Simulation summary

HgSc₂O₄ (space group C2/m, monoclinic) was studied in r²SCAN, where its calculated band gap equals 3.2 eV. Within r²SCAN, ScTiVH₇ (space group Cmcm, orthorhombic) is found to have a V/N of 7 A^3/atom. Tl₃Ge₂F₁₁ (space group I4/mmm, tetragonal) was studied in r²SCAN, where its formation energy per atom equals -2.5 eV atom⁻¹. Within HSE06+D3, BiSeBr (space group Pnma, orthorhombic) is found to have a net spin moment of 0.0 μB per atom.